{"compound": "hydroxylated α-cristobalite SiO2(101) (single silanols, 4.9 OH/nm²)", "system": "band of the symmetric C-H stretch of CH2 bonded to C and Ru (2 modes per cell) at the reacting site after the step O-H* + Ru(EtCp)(dmpd) → O-Ru(dmpd)* + EtCpH (dmpd = 2,4-dimethylpentadienyl), 1.6 nm² supercell", "method": "rev-vdW-DF2", "remark": "such values missed their lab check in r2SCAN+rVV10; the product may have lower forms", "harmonic band position averaged over modes with intensities as weights [1/cm]": 2987}
{"compound": "hydroxylated (001) face of monoclinic-phase HfO2 with bridge-bonded OH at an areal density of 7.6 nm⁻²", "system": "band of the bend of OH bonded to two Hf (the highest in wavenumber of 3 such; 3 modes per cell) at the reacting site before the step O-H* + MoO2Cl2 → O-MoO2Cl* + HCl, 1.1 nm² supercell", "method": "r²SCAN+rVV10", "remark": "such values missed their lab check in r2SCAN+rVV10", "harmonic band position averaged over modes with intensities as weights [1/cm]": 1104, "harmonic vibrational frequency upon H-to-D isotopic substitution [1/cm]": 800}